Computed values

Calculations on CoZnO2 (P3m1, No. 156) (-3% biaxial strain in the (0001) plane, other dimensions held) with LDA (remark: not the ground state) yield a net moment of 0.54 μB per atom.
With vdW-DF-cx, we obtain for WVSeTe3 (P3m1, No. 156) a net moment of 0.14 μB per atom.
With LDA, we obtain for CoNiAl (Cm) (-2% biaxial strain in the (001) plane) a net moment of 0.09 μB per atom.
With PBEsol, we obtain for NbMoV2O8 (Pmmm, No. 47) a net moment of 0.31 μB per atom.